First-principles data

[PET-OMat-S+D3(BJ) (machine-learned potential)] WMoSe2S2 (P3m1, trigonal), (2+2) SL: formation energy per atom = -0.8 eV atom⁻¹
[DFT (PBEsol)] HfGeZr2O8 (P1, triclinic), (2+2) SL (remark: doubtful: it includes the strain energy of another functional's geometry): formation energy per atom = -3.1 eV atom⁻¹
[rev-vdW-DF2] MnSTe (P2/m): formation energy per atom = -0.4 eV atom⁻¹
[DFT-LDA] Pd2GeSi (Pmc21) (remark: doubtful: it includes the strain energy of another functional's geometry): formation energy per atom = -0.5 eV atom⁻¹
[PET-OMat-S (machine-learned potential)] Fe6NiPt (P4/mmm), 1 + 1 superlattice (remark: doubtful: it relaxed to a cell whose proportions differ from the given one's by over 8%): formation energy per atom = 0.0 eV atom⁻¹
[SevenNet-l3i5 (machine-learned potential)] Zn2PI (R3m, rhombohedral): formation energy per atom = -0.4 eV atom⁻¹
[DFT (PBE)] TaNbN2 (P-6m2): formation energy per atom = -1.2 eV atom⁻¹
[DFT (PBEsol)] Cs2SnGeBr6 (P4/mmm, tetragonal), (2+2) SL (remark: doubtful: differences from other cells or methods may come from unequal k-meshes, smearings or other settings): formation energy per atom = -1.3 eV atom⁻¹